Si(100)-2×1 surface with one OH and one H per dimer and all OH groups aligned on one side of the row, reaction O-H* + AlCl3 → O-AlCl2* + HCl (first ligand exchange), 1.18 nm² surface cell; r2SCAN+rVV10 (remark: its k-points omit Γ, so the gap may be too wide); slab LUMO energy relative to vacuum after the reaction step (any gaseous product removed): -4.31 eV